DFT results

Crystal & Symmetry & System & Theory & Remark & Work function [eV] \\
\hline
hexagonal CaCuAs(112̄0) slab & P6̄m2, #187 & 6.1 Å thick & LDA & - & 3.95 \\
L12 Ni3Fe & Pm-3m & (311) surface, 4.2 Å film & LDA & - & 4.74 \\
tetragonal TiTa₂Ru₄Al(110) slab & P4/mmm, #123 & 6.6 Å thick & HSE06 & - & 4.75 \\
hexagonal CaAuAs(112̄0) slab & P6̄m2, #187 & 19.5 Å thick & PBEsol & - & 3.93 \\
ScNiSi3 & Cmmm & (100) surface, 7.6 Å film & BEEF-vdW & - & 4.80 \\
tetragonal RhPdBi₄(101) slab & P4/mmm, #123 & 3.9 Å thick & HSE12s & - & 4.36 \\
tetragonal Ta₂Nb₂CrN₅(110) slab & I4mm, #107 & 8.6 Å thick & r2SCAN+rVV10 & not the ground state & 3.12 \\
tetragonal Fe₂CoPtNi₂(110) slab & P4mm, #99 & 7.3 Å thick & PBEsol & - & 4.89 \\
tetragonal Ta₂AuAl(110) slab & P4/mmm, #123 & 6.0 Å thick & LDA & - & 4.33 \\
IrBiO4 & P21/c & (001) surface, 11.0 Å film & PBEsol & - & 5.17 \\
Zr₄GaSi & - & (101)-oriented film, ~8 Å thick, indexed on the ordered crystal's axes, outermost Ga replaced by Cd & HSE06 & - & 3.62 \\
tetragonal Hf₂MnIn(110) slab & P4/mmm, #123 & 8.9 Å thick & v2-sregTM & - & 4.46 \\